Within r2SCAN+D3(BJ)-ATM, NaAgLiRhH6 in F-43m is found to have an average electronic part of the relative permittivity of 5.091, a polarization-averaged long-wavelength refractive index of 2.256 and a birefringence (n_e − n_o) of 0.000.
the lutetium yttrium tantalum oxide LuYTa2O8 in P2 was studied in N12, where its average electronic part of the relative permittivity equals 4.511 and its polarization-averaged long-wavelength refractive index equals 2.124.
the yttrium lutetium tantalum oxide YLu2TaO7 in Cmcm was studied in r2SCAN+D3(BJ), where its average electronic part of the relative permittivity equals 4.329 and its polarization-averaged long-wavelength refractive index equals 2.080.
Within r2SCAN+D3(BJ)-ATM, MgZnCuInS4 in I-4 is found to have an average electronic part of the relative permittivity of 5.942 and a polarization-averaged long-wavelength refractive index of 2.438.
monoclinic Cu2SiS3 (+3% biaxial strain in the (001) plane) was studied in r2SCAN+D3(BJ), where its average electronic part of the relative permittivity equals 7.760 and its polarization-averaged long-wavelength refractive index equals 2.786.
the barium calcium zinc selenide BaCaZnSe3 in Cmcm was studied in GGA-PBEsol, where its average electronic part of the relative permittivity equals 6.298 and its polarization-averaged long-wavelength refractive index equals 2.510.
Within GGA-PBEsol, Cd2 Mg2 S1 Se2 Te1 in P1 is found to have an average electronic part of the relative permittivity of 6.048 and a polarization-averaged long-wavelength refractive index of 2.459.
the lead zirconium oxide PbZrO3 in R-3 was studied in r²SCAN, where its average electronic part of the relative permittivity equals 4.536, its polarization-averaged long-wavelength refractive index equals 2.130 and its birefringence (n_e − n_o) equals -0.142. Experimentally, PbZrO3 (Pbam) has an electronic permittivity of 4.8 and a refractive index of 2.18 (at 589 nm, middle principal value).
Within AK13, LiCa2AgI6 in R3 is found to have an average electronic part of the relative permittivity of 3.482, a polarization-averaged long-wavelength refractive index of 1.866 and a birefringence (n_e − n_o) of 0.003.
Na2TlPSe4 in I-42m was studied in AK13, where its average electronic part of the relative permittivity equals 4.247, its polarization-averaged long-wavelength refractive index equals 2.061 and its birefringence (n_e − n_o) equals 0.115.
Within GGA-PBEsol, the copper titanium telluride Cu4TiTe4 in I-42m (remark: doubtful) is found to have an average electronic part of the relative permittivity of 13.71 and a polarization-averaged long-wavelength refractive index of 3.703.
the rubidium scandium telluride RbScTe2 in R-3m was studied in GGA-PBEsol (remark: doubtful), where its average electronic part of the relative permittivity equals 8.534, its average lattice thermal conductivity at room temperature equals 2.932 W m-1 K-1, its in-plane (⊥ c) lattice thermal conductivity at room temperature equals 3.091 W m-1 K-1, its c-axis lattice thermal conductivity at room temperature equals 2.616 W m-1 K-1, its directionally averaged lattice thermal conductivity at room temperature without isotope scattering equals 2.972 W m-1 K-1 and its polarization-averaged long-wavelength refractive index equals 2.921.
Within GGA-PBEsol, LaLuNb2O8 in I-4 is found to have an average electronic part of the relative permittivity of 4.913, a polarization-averaged long-wavelength refractive index of 2.216 and a birefringence (n_e − n_o) of -0.065.
Within LDA, TaNO in I41md (-0.75% biaxial strain in the (001) plane) is found to have an average electronic part of the relative permittivity of 7.632, a polarization-averaged long-wavelength refractive index of 2.763 and a birefringence (n_e − n_o) of -0.119.
MgZnTiSnO6 in R3 was studied in r2SCAN+D3(BJ), where its average electronic part of the relative permittivity equals 4.403, its polarization-averaged long-wavelength refractive index equals 2.098 and its birefringence (n_e − n_o) equals -0.185.
Within GGA-PBEsol, wurtz-stannite Ag2CdSiS4 (+2.4% biaxial strain in the (010) plane) (remark: doubtful) is found to have an average electronic part of the relative permittivity of 6.891 and a polarization-averaged long-wavelength refractive index of 2.625.